a free-standing (100) film of 8 cation layers cut from tetragonal (P42/nmc) HfO2, indexed on a 3.6 × 3.6 × 5.2 Å cell, with 1 × (O replaced by 2 F) on each face per 37 Å² cell by PBEsol on r²SCAN+rVV10 geometries (remark: not checked against measurements; it may have no barrier to the lower form; only metastable) -> surface energy per unit area (mean of both faces, relative to the crystal and free HF and H2O at 0 K) 0.36 J/m^2, energy with respect to the bulk monoclinic (P21/c) phase and isolated HF and H2O molecules at 0 K 239.4 meV per cation, absolute difference in E_vac between the top and bottom surfaces 0.60 eV
free-standing ZrO2 slab (parent phase: antipolar orthorhombic Pbca, orientation: (210), cation layers: 3), indices in the a, b, c = 10.1, 5.3, 5.1 Å setting, adsorbate-free by PBEsol on r²SCAN+rVV10 geometries (remark: not checked against measurements; it may have no barrier to the lower form; only metastable) -> surface energy per unit area (mean of both faces) 1.71 J/m^2, energy with respect to the bulk monoclinic (P21/c) phase 1355.0 meV per cation, absolute difference in E_vac between the top and bottom surfaces 0.24 eV
substrate-free Hf0.5Zr0.5O2 film 8 cation layers thick, cut parallel to the (112) plane of the tetragonal P42/nmc crystal, hkl relative to a 3.6 Å × 3.6 Å × 5.2 Å cell, alternating Hf and Zr cation planes, each surface covered with 3 HCl per 37 Å² cell by r²SCAN on r²SCAN+rVV10 geometries (remark: not checked against measurements; it may have no barrier to the lower form; only metastable) -> surface energy per unit area (mean of both faces, relative to the crystal and free HCl at 0 K) -0.20 J/m^2, total energy referenced to the bulk monoclinic (P21/c) crystal and isolated HCl molecules at T = 0 K 57.6 meV per cation